Calculated properties

RaSrPo2 (space group #166) / r²SCAN+rVV10 / nearest neighbours (Sr–Po) 3.45 Å / nearest neighbours (Ra–Po) 3.64 Å
K3Mn4F12 (space group #229) / r²SCAN+U (remark: metallic, and in good metals electrons carry most of the heat) / bulk over shear modulus 2.57 / longitudinal sound speed 6.00 km/s / transverse sound speed 3.04 km/s / mean sound speed 3.40 km/s / Debye temperature 414 K / minimum lattice thermal conductivity 1.1 W/(m K)
RbSb2 (space group #12) / r²SCAN+rVV10 / gap slope with pressure 39.3 meV/GPa / computed gap slope with log volume -0.71 eV / computed least direct gap slope with log volume -0.11 eV / hydrostatic bulk modulus 18.1 GPa
Sm2SiAt2 (space group #166) / r²SCAN+rVV10 / electron mass (in the ab plane) 0.20 m_e / electron mass (along c) 6.4 m_e